Calculated properties

MgCl2/SnS2 van der Waals heterostructure by r²SCAN+rVV10 => E_bind 10.1 meV/Å^2, d_interlayer 3.40 angstrom, dipole-induced potential step at the interface -0.0641 eV
Mo0.5W0.5S2/PtTeS van der Waals heterostructure by r²SCAN+rVV10 => E_bind 16.5 meV/Å^2, d_interlayer 3.31 angstrom, dipole-induced potential step at the interface -0.127 eV
LaOCl/Bi2Se3 van der Waals heterostructure by r²SCAN+rVV10 => E_bind 11.3 meV/Å^2, d_interlayer 3.31 angstrom, dipole-induced potential step at the interface -0.0699 eV
MoSi2N4/MoTe2 van der Waals heterostructure by r²SCAN+rVV10 => E_bind 18.7 meV/Å^2, d_interlayer 3.63 angstrom, dipole-induced potential step at the interface -0.144 eV
WSe2 on Sb2Te3 by r²SCAN+rVV10 => E_bind 15.8 meV/Å^2, d_interlayer 3.61 angstrom, dipole-induced potential step at the interface -0.0283 eV
HfS2/MoSi2N4 van der Waals heterostructure by r²SCAN+rVV10 => E_bind 16.8 meV/Å^2, d_interlayer 3.30 angstrom, dipole-induced potential step at the interface 0.102 eV
In2Se3-oct/MoSi2N4 van der Waals heterostructure by r²SCAN+rVV10 => E_bind 16.4 meV/Å^2, d_interlayer 3.37 angstrom, dipole-induced potential step at the interface 0.303 eV
Mo0.5W0.5S2/PtS2 van der Waals heterostructure by r²SCAN+rVV10 => E_bind 16.1 meV/Å^2, d_interlayer 3.40 angstrom, dipole-induced potential step at the interface -0.0132 eV
SrFI on HfS2 by r²SCAN+rVV10 => E_bind 10.7 meV/Å^2, d_interlayer 3.57 angstrom, dipole-induced potential step at the interface -0.0795 eV
Mg(OH)2/ZrNI van der Waals heterostructure by r²SCAN+rVV10 => E_bind 12.9 meV/Å^2, d_interlayer 2.81 angstrom, dipole-induced potential step at the interface -0.0432 eV
SnSe/PtTeS van der Waals heterostructure by r²SCAN+rVV10 (remark: unreliable, as it has next to no gap) => E_bind 25.4 meV/Å^2, d_interlayer 2.96 angstrom, dipole-induced potential step at the interface -0.889 eV
phosphorene/ZrS2 van der Waals heterostructure by r²SCAN+rVV10 (remark: unreliable, as it has next to no gap) => E_bind 16.4 meV/Å^2, d_interlayer 3.39 angstrom, dipole-induced potential step at the interface -0.122 eV
YOI/BiITe van der Waals heterostructure by r²SCAN+rVV10 => E_bind 10.6 meV/Å^2, d_interlayer 3.82 angstrom, dipole-induced potential step at the interface -0.0792 eV
BiOCl/HfS3 van der Waals heterostructure by r²SCAN+rVV10 => E_bind 13.7 meV/Å^2, d_interlayer 3.36 angstrom, dipole-induced potential step at the interface -0.0111 eV
MgCl2 on Mo0.75W0.25Se2 by r²SCAN+rVV10 => E_bind 11.9 meV/Å^2, d_interlayer 3.54 angstrom, dipole-induced potential step at the interface -0.0962 eV
SnO/InSe van der Waals heterostructure by r²SCAN+rVV10 => E_bind 10.4 meV/Å^2, d_interlayer 3.81 angstrom, dipole-induced potential step at the interface -0.0665 eV